First-principles data

Q: What does r2SCAN+rVV10 with HSE06 band edges give for a Cs-on-Tb antisite in monoclinic Cs$_{3}$Tb$_{2}$DyS$_{6}$ (space group C2/m) (remark: further charges may be stable; 4f levels left out)?
A: The trap level E$_{t}$ − E$_{v}$ (2-/-) is 1.16 eV and the trap depth E$_{c}$ − E$_{t}$ (2-/-) is 1.83 eV.

Task: estimate the r²SCAN result for a dilute P solute in Cu (space group Fm-3m) (remark: it replaces Cu).
Answer: E$_{sol}$ relative to the pure solute element 0.15 eV, enthalpy of solution at saturation 0.51 eV, ΔV 1.2 Å³ per solute atom and binding energy E$_{b}$ of the most strongly bound adjacent solute–vacancy pair 0.26 eV